DFT results

## CH3 adsorbed on Al-terminated θ-CuAl2(001) precovered with 3.8 (Cp) per nm², supercell area of 1.83 nm²
rev-vdW-DF2 results
remark: this method missed its lab check on clean surfaces; the surface itself rearranges; the search may have missed a lower arrangement of the layer
adsorption energy (negative values indicate binding): -1.71 eV

## hydroxylated anatase TiO2(001), with 4.7 terminal OH per nm², Cl atom (bonded to Mo; accepting an H bond from O; one of 4 alike) of intact adsorbed MoOCl4, coverage 0.78 per nm²
r2SCAN ΔSCF on r2SCAN+rVV10 geometries results
remark: its lab check passed, but had no case like this; the real surface's full reconstruction is left out
EB(Cl 2p3/2) (adsorbate-free surface E_vac = 0, calibrated to one experimental line): 204.40 eV